Simulation summary

RPBE//r2SCAN+rVV10 run on otherwise clean Ge(001)-2×1, reaction SiH2Cl* → SiHCl* + H* (decomposition of an adsorbed fragment; the group's H moves to a surface Ge atom that is bonded to its site, and its Si atom bonds to a surface Ge atom that is bonded to its site) at neighbouring atoms of two dimers in one row (Ge-SiH2Cl and Ge-Cl), 2.56 nm² cell (remark: r2SCAN+rVV10 missed its lab check on barriers; a state with two lone dangling bonds may have a lower, spin-polarized form; the reference surface relaxed to a lower form) finished: ΔE‡ = 0.78 eV
HSE06-D3(BJ)//r2SCAN+rVV10 run on a-SiO2 surface, F surface density 4.1 nm⁻², ligand transfer F* + In(CH3)3 → CH3* + InF(CH3)2, which hands CH3 to a top Si atom (originally bonded to 3 O and 1 F), 1.45 nm² supercell (remark: r2SCAN+rVV10 missed its lab check on barriers; one patch of a glass that a learned potential made; the surface is metastable, as it has a lower form) finished: E_a from the adsorbed state = 1.43 eV, transition state energy with respect to the separated reactants = 0.69 eV, energy barrier of the back reaction from the adsorbed products = 1.27 eV, overall activation barrier including product desorption (maximum energy increase from any state to a subsequent one) = 1.43 eV
r2SCAN+rVV10 run on bare Si(111)-(2×2) with adatoms and rest atoms, etch step CH2F2(g) → CH2F (on 1 Si) + F (on 1 Si) (CH2F2 breaking its C-F bond), 1.54 nm² supercell (remark: not checked against measurements) finished: E_a from the adsorbed state = 0.73 eV, transition state energy with respect to the separated reactants = 0.45 eV, barrier height for the reverse reaction = 3.78 eV, overall energy barrier (largest energy rise from any state to any later state) = 0.73 eV